First-principles data

Within revPBE+D3(BJ), selenium (Pbam) is found to have a computed band gap of 0.00 eV. In the lab, Se (trigonal) shows a band gap of 1.8 eV (300 K, direct). Within HSE06@PBE, AlBN2 (P3m1) is found to have a computed band gap of 4.93 eV. Cd2PI (P3m1) was studied in HSE06@PBE, where its computed band gap equals 0.84 eV. Within LDA, Mg5ZnO6 (C2/m) (uniaxial strain ε = -2.4% along [100]) is found to have a computed band gap of 3.85 eV. Ag3Al4 (Amm2) was studied in GGA-PBEsol, where its computed band gap equals 0.00 eV. Be3MgO4 (I-42m) (biaxially strained by -0.5% in the (100) plane) was studied in PBE+D3(BJ), where its computed band gap equals 5.92 eV. Within HSE06@PBE, BaAl2ZrO6 (R32) (at a pressure of 4.5 GPa) is found to have a computed band gap of 5.06 eV. Within HSE06@PBE, Hf3ZrO8 (P-42m) (-0.75% biaxial strain in the (001) plane) is found to have a computed band gap of 6.49 eV. Sn3Ge7 (R3m) (biaxially strained by +1.5% in the (0001) plane) was studied in r²SCAN+rVV10, where its computed band gap equals 0.00 eV. Within LAK, W2MoO9 (Cmmm) (biaxially strained by -0.75% in the (001) plane) is found to have a computed band gap of 0.71 eV. Within BLYP, HgSnSeTe (Ima2) (remark: doubtful: so small a gap may close between the k-points) is found to have a computed band gap of 0.08 eV. Pd2Au (Immm) (+2.25% shear strain between [100] and [010]) was studied in GGA-PBE, where its computed band gap equals 0.00 eV.